compound	space group	theory	result
tetragonal ordered Hg0.5Cd0.5Se2C2N2	I-4, tetragonal	r²SCAN	NN C–N separation 1.16 Å; NN C–Se separation 1.80 Å; NN Cd–N separation 2.17 Å; NN Hg–Se separation 2.71 Å
monoclinic CsAlVO(PO4)2·H2O	P2_1/c, monoclinic	r2SCAN+U	NN H–O separation 0.96 Å; NN P–O separation 1.51 Å; NN V–O separation 1.59 Å; NN Al–O separation 1.72 Å; NN Cs–O separation 3.13 Å
monoclinic PbCa2F8	C2/m, monoclinic	r²SCAN	NN Pb–F separation 2.03 Å; NN Ca–F separation 2.25 Å
tetragonal Zn2RaAs2	I4/mmm, tetragonal	r²SCAN	NN Zn–As separation 2.56 Å; NN Ra–As separation 3.54 Å
tetragonal AcNaCl4	I4_1/amd, tetragonal	r2SCAN+rVV10	NN Ac–Cl separation 2.99 Å; NN Na–Cl separation 3.00 Å
monoclinic XeF4	P2_1/c, monoclinic	r2SCAN+rVV10	NN Xe–F separation 1.96 Å
monoclinic ClO2RhF5	P2_1/c, monoclinic	r2SCAN+rVV10	NN Cl–O separation 1.42 Å; NN Rh–F separation 1.85 Å
tetragonal CaFrP	P4/nmm, tetragonal	r2SCAN+rVV10	NN Ca–P separation 2.89 Å; NN Fr–P separation 3.75 Å
SrLaAuS3	P21/m	r2SCAN+rVV10	NN Au–S separation 2.52 Å; NN La–S separation 2.86 Å; NN Sr–S separation 3.03 Å
hexagonal Al3CoTi3Si2	P-62m, hexagonal	r²SCAN	NN Co–Al separation 2.41 Å; NN Al–Si separation 2.48 Å; NN Ti–Co separation 2.59 Å
orthorhombic AuPd5Mn2	Pbam, orthorhombic	r²SCAN	NN Mn–Pd separation 2.73 Å; nearest-neighbour Pd–Pd distance 2.76 Å; NN Pd–Au separation 2.77 Å
orthorhombic YLu7O12	I2_12_12_1, orthorhombic	r²SCAN	NN Lu–O separation 2.19 Å; NN Y–O separation 2.23 Å
TmMoO4Br	P-1	r²SCAN	NN Mo–O separation 1.74 Å; NN Tm–O separation 2.20 Å; NN Tm–Br separation 2.85 Å
hexagonal GaS	P-6m2, hexagonal	r2SCAN+rVV10	NN Ga–S separation 2.33 Å
Ba2ThMg2Bi4	C2/m	r2SCAN+rVV10	NN Mg–Bi separation 2.89 Å; NN Th–Bi separation 3.24 Å; NN Ba–Bi separation 3.64 Å
cubic Cr4GaLiO8	F-43m, cubic	r2SCAN+U	NN Ga–O separation 1.87 Å; NN Cr–O separation 1.95 Å; NN Li–O separation 1.95 Å
triclinic C12H15Cl2CoN4O	P-1, triclinic	r2SCAN+rVV10	NN O–H separation 0.98 Å; NN N–H separation 1.03 Å; NN C–H separation 1.08 Å; NN C–N separation 1.27 Å; NN Co–N separation 1.86 Å; NN H–Cl separation 2.11 Å
trigonal SnMn2CsBr8	P-3, trigonal	r2SCAN+U+rVV10	NN Mn–Br separation 2.43 Å; NN Sn–Br separation 2.78 Å; NN Cs–Br separation 3.92 Å
cubic Sn4Rb3Br12	Im-3, cubic	r2SCAN+rVV10	NN Sn–Br separation 2.86 Å; NN Rb–Br separation 3.53 Å
monoclinic ordered Y3PTe0.5Se1.5	C2/m, monoclinic	r²SCAN	NN Y–P separation 2.74 Å; NN Y–Se separation 2.81 Å; NN Y–Te separation 3.03 Å
rhombohedral ZnLaSbS	R-3m, rhombohedral	r2SCAN+rVV10	NN Zn–Sb separation 2.74 Å; NN La–S separation 2.78 Å
tetragonal BaGe	I4_1/amd, tetragonal	r²SCAN	nearest-neighbour Ge–Ge distance 2.79 Å; NN Ba–Ge separation 3.37 Å
monoclinic Ir2Ca3Ge4	C2/m, monoclinic	r²SCAN	NN Ir–Ge separation 2.43 Å; NN Ca–Ge separation 3.02 Å
NbRuRhGa	F-43m	r²SCAN	NN Nb–Rh separation 2.68 Å; NN Nb–Ru separation 2.68 Å; NN Ru–Ga separation 2.68 Å
tetragonal Al8Cr4Nd	I4/mmm, tetragonal	r²SCAN	nearest-neighbour Cr–Cr distance 2.61 Å; NN Cr–Al separation 2.63 Å; nearest-neighbour Al–Al distance 2.72 Å; NN Nd–Al separation 3.19 Å
Sc3Zn3O	Fd-3m	r²SCAN	NN Sc–O separation 2.24 Å; nearest-neighbour Zn–Zn distance 2.57 Å
tetragonal CuCaSrBa2	P4/mmm, tetragonal	r²SCAN	NN Ca–Cu separation 2.98 Å; NN Ba–Cu separation 3.18 Å; NN Ba–Sr separation 4.36 Å
monoclinic NpKCl5	C2/c, monoclinic	r2SCAN+rVV10	NN Np–Cl separation 2.54 Å; NN K–Cl separation 3.11 Å
Ba3InHf2O9	P-3m1	r²SCAN	NN Hf–O separation 2.06 Å; NN In–O separation 2.15 Å; NN Ba–O separation 2.95 Å
La4SnAsSe2	P2/m	r2SCAN+rVV10	NN La–As separation 3.08 Å; NN La–Se separation 3.10 Å; NN La–Sn separation 3.14 Å
tetragonal Pt8Ni4Y	I4/mmm, tetragonal	r²SCAN	nearest-neighbour Ni–Ni distance 2.53 Å; NN Ni–Pt separation 2.54 Å; NN Y–Pt separation 2.98 Å
rhombohedral CaCuTiP3O12	R3c, rhombohedral	r²SCAN	NN P–O separation 1.52 Å; NN Ti–O separation 1.88 Å; NN Cu–O separation 1.92 Å; NN Ca–O separation 2.33 Å